formula  case  functional  remark  result
a-SiO2 (4.1 OH/nm²)  C atom (in C4H13N2Si; bonded to 3 H and N; one of 4 alike) of the adsorbed product of the step O-H* + SiH(NMe2)3 → O-SiH(NMe2)2* + HNMe2, 0.69 nm⁻² coverage  HSE06 ΔSCF on r2SCAN+rVV10 geometries  its lab check passed, but had no case like this; one small patch, and a learned potential made the glass; the surface is metastable, as it has a lower form; the product may have lower forms  BE(C 1s) relative to E_vac of the surface prior to adsorption (single-line experimental calibration) 291.31 eV
pristine ruthenium (0001) substrate  C atom (bonded to F and 2 C, and to Ru of the surface; C-F 1.41 Å, C-C 1.44 to 1.47 Å, C-surface Ru 2.14 Å) of intact adsorbed hexafluorobutadiene, 0.99 nm⁻² coverage  PBEsol ΔSCF on r2SCAN+rVV10 geometries  its lab check passed, but had no case like this  C 1s binding energy (referenced to the Fermi level, calibrated to one measured line) 286.22 eV